Calculated properties

monoclinic Mn₂Y₂CSi₂ (space group C2/m, monoclinic), at 1.5 GPa
functional: DFT-r2SCAN
remark: without LO-TO splitting
highest Γ-point phonon frequency: 542 cm-1

CrNiSe2 (space group P-31m)
functional: N12
remark: not the ground state; without LO-TO splitting
highest Γ-point phonon frequency: 234 cm-1